{"compound": "MgPtCuAu", "space_group": "Pmmm", "method": "r2SCAN", "size of the Cu NMR quadrupolar coupling C_Q [MHz]": 13.2, "highest Cu NQR frequency [MHz]": 7.35}
{"compound": "Ta4CoAs", "space_group": "P4/mcc", "method": "r2SCAN", "size of the Co NMR quadrupolar coupling C_Q [MHz]": 58.3, "highest Co NQR frequency [MHz]": 12.5, "zz component of the As electric-field-gradient tensor in its principal axis system [×10²¹ V/m²]": 15.6, "As-site field-gradient asymmetry parameter": 0.00, "size of the As NMR quadrupolar coupling C_Q [MHz]": 117, "highest As NQR frequency [MHz]": 58.7}
{"compound": "Y3BBi", "space_group": "Cmmm", "method": "r2SCAN+rVV10", "size of the Bi NMR quadrupolar coupling C_Q [MHz]": 66.4, "highest Bi NQR frequency [MHz]": 11.0}
{"compound": "K2HI", "space_group": "Pnma", "method": "r2SCAN+rVV10", "size of the I NMR quadrupolar coupling C_Q [MHz]": 37.3, "highest I NQR frequency [MHz]": 10.4}
{"compound": "ZrAlB4", "space_group": "P6/mmm", "method": "r2SCAN", "size of the Al NMR quadrupolar coupling C_Q [MHz]": 1.82, "highest Al NQR frequency [MHz]": 0.546, "zz component of the B electric-field-gradient tensor in its principal axis system [×10²¹ V/m²]": 0.64, "B-site field-gradient asymmetry parameter": 0.00, "size of the B NMR quadrupolar coupling C_Q [MHz]": 0.626, "highest B NQR frequency [MHz]": 0.313}
{"compound": "RbSbH2Cl8", "space_group": "P-1", "method": "r2SCAN+rVV10", "size of the Sb NMR quadrupolar coupling C_Q [MHz]": 29.4, "highest Sb NQR frequency [MHz]": 8.15, "zz component of the H electric-field-gradient tensor in its principal axis system [×10²¹ V/m²]": 2.22, "H-site field-gradient asymmetry parameter": 0.01, "size of the H NMR quadrupolar coupling C_Q [MHz]": 0.153, "highest H NQR frequency [MHz]": 0.116}
{"compound": "Au4ZnIn", "space_group": "Imma", "method": "r2SCAN", "size of the In NMR quadrupolar coupling C_Q [MHz]": 158, "highest In NQR frequency [MHz]": 26.1}
{"compound": "Na3GaCr2S6", "space_group": "C2/m", "method": "r2SCAN", "size of the Cr NMR quadrupolar coupling C_Q [MHz]": 1.93, "highest Cr NQR frequency [MHz]": 1.01}
{"compound": "Ca2Cu3ZnGe4", "space_group": "P-4m2", "method": "r2SCAN", "size of the Zn NMR quadrupolar coupling C_Q [MHz]": 3.95, "highest Zn NQR frequency [MHz]": 1.18}
{"compound": "LiBeBO3", "space_group": "P-1", "method": "r2SCAN", "size of the Be NMR quadrupolar coupling C_Q [MHz]": 0.431, "highest Be NQR frequency [MHz]": 0.239, "zz component of the B electric-field-gradient tensor in its principal axis system [×10²¹ V/m²]": 2.77, "B-site field-gradient asymmetry parameter": 0.24, "size of the B NMR quadrupolar coupling C_Q [MHz]": 2.72, "highest B NQR frequency [MHz]": 1.37}
{"compound": "SrMgB12", "space_group": "P4/mmm", "method": "r2SCAN", "size of the Mg NMR quadrupolar coupling C_Q [MHz]": 0.207, "highest Mg NQR frequency [MHz]": 0.062}
{"compound": "Zr2Co2Zn3", "space_group": "C2/m", "method": "r2SCAN", "size of the Co NMR quadrupolar coupling C_Q [MHz]": 28.6, "highest Co NQR frequency [MHz]": 6.13}